According to GGA-PBEsol, ordered CuIn₀.₅Al₀.₅O₂ (P3̄m1, No. 164) ((101̄0) biaxial strain, ε = -1%) has an elastic strain energy of 2.517 meV per atom and a direction-averaged in-plane stress σip (positive for tension) of -3.472 GPa. At the GFN1-xTB (tight binding) level, SnGe3 (P3m1) (+4.5% shear strain between [1-100] and [0001]) shows an elastic strain energy of 3.690 meV per atom and a shear stress of 0.992 GPa. At the GGA-PBE level, Ta3VO10 (Pm) (-2% uniaxial strain along [100]) shows an average volume per atom of 13.6 Å³/atom. At the vdW-DF level, ScIn₂GaO₆ (R3, No. 146) shows an average volume per atom of 12.7 Å³/atom. According to GGA-PBE, W₂MoO₉ (Cmmm, No. 65) (sheared by +1.5% between the [100] and [010] axes) has a mean nearest-neighbor separation of 1.908 Å, a distance from tungsten to the closest atom in its first coordination shell of 1.904 Å and a maximum first-shell bond length around tungsten of 1.933 Å. According to PBE+D3(BJ), ordered WS₁.₇₅Te₀.₂₅ (P3m1, No. 156) (+1.5% uniaxial strain parallel to [112̄0]) (remark: doubtful: the gap is so narrow that the bands may be inverted) has a me* of 0.45 m_0. According to GGA-PBEsol, MnCo₃ (Pm3̄m, No. 221) (cell parameters taken from MnZn₃) has a lowest zone-centre optic mode frequency (negative when imaginary) of 92.57 cm^-1. At the PBE+D3(BJ) level, HfSSe (P2₁/m, No. 11) shows a unit-cell parameter a of 5.976 Å, a lattice parameter b of 3.656 Å, a unit-cell parameter c of 6.327 Å, a mass per unit volume of 6.956 g/cm3, a mean nearest-neighbor separation of 2.573 Å and a conventional-cell β of 90.76 degrees. According to GGA-PBEsol, Na3MoF6 (Fm-3m) (at 15 GPa) has a largest local magnetic moment (spin contribution) of 2.472 μB. At the GGA-PBEsol level, NbSiC₂ (P3m1, No. 156) shows an average volume per atom of 12.1 Å³/atom. According to GGA-PBEsol, Sr₂TiSnO₆ (Fm3̄m, No. 225) has a unit-cell parameter a of 7.951 Å, a mass per unit volume of 5.786 g/cm3 and a mean nearest-neighbor separation of 2.124 Å. According to PW91, ordered In₀.₂₅Ga₀.₂₅Al₀.₅Sb₀.₂₅As₀.₇₅ (Amm2, No. 38) (remark: doubtful: it includes the strain energy of another functional's geometry) has a formation enthalpy of -0.34 eV atom⁻¹. According to GGA-PBE, Ir₂ZnSi₂ (P3̄m1, No. 164) ((0001) biaxial strain, ε = +0.5%) has an electronic DOS in a window of about ±0.2 eV centered on the Fermi energy of 0.317 states/eV per atom and an elastic strain energy of 0.526 meV per atom. According to rev-vdW-DF2, ScBN2 (P3m1) has a formation enthalpy of -0.67 eV atom⁻¹. According to GGA-PBEsol, Mn₂AuAl (Pmmm, No. 47) ((001) biaxial strain, ε = -1.5%) has a maximum first-shell bond length around gold of 2.760 Å and a strain along the (001) plane normal of 1.228 %. According to MACE-MPA-0 (machine-learned potential), ordered Sc₀.₅Ga₀.₅N (P3m1, No. 156) has a c44 of 34.98 GPa, a Poisson's ratio from the Hill-averaged bulk and shear moduli of 0.321, a speed of sound (longitudinal, polycrystalline) of 5.988 km s⁻¹, a transverse wave speed cT in a polycrystalline solid of 3.075 km s⁻¹ and a Debye temperature from elastic constants of 435.1 K. At the GGA-PBEsol level, calcium metaniobate (P4₂/mnm, No. 136) ((001) biaxial strain, ε = -2.4%) shows a calculated bandgap of 2.17 eV. At the GGA-PBEsol level, delafossite silver indium oxide (R3̄m, No. 166) shows a bulk modulus B of 124 GPa. At the GGA-PBE level, Pt2Mo-type VNi2 (Immm) (at 1.5 GPa) shows an electronic DOS in a window of about ±0.2 eV centered on the Fermi energy of 0.894 states/eV per atom, a mean magnitude of the group velocity on the Fermi surface of 3.360 10⁵ m/s, a direction-averaged Drude plasma frequency of 5.243 eV and a (ρλ)_avg over directions of 6.719 10⁻¹⁶ Ω m². According to r²SCAN, Hf2Rh (I4/mcm) (+2% biaxial strain in the (100) plane) has an electronic DOS in a window of about ±0.2 eV centered on the Fermi energy of 0.976 states/eV per atom, an elastic strain energy of 4.565 meV per atom and a direction-averaged in-plane stress σip (positive for tension) of 2.326 GPa. According to PET-MAD-S 1.6 (machine-learned potential), ordered Mg₀.₇₅Zn₀.₂₅O (Pm3̄m, No. 221) ((001) biaxial strain, ε = -1.6%) has an average volume per atom of 9.2 Å³/atom. At the r²SCAN level, KScHf₂O₆ (Amm2, No. 38) (pressurized to 5 GPa) (remark: doubtful) shows a me* of 2.67 m_0. At the GGA-PBE level, TiMo (Pm3̄m, No. 221) shows a formation enthalpy of -0.03 eV atom⁻¹. At the PET-OMat-S (machine-learned potential) level, GeSi₂ (Imma, No. 74) (pressurized to 3 GPa) shows a lowest zone-centre optic mode frequency (negative when imaginary) of 99.42 cm^-1.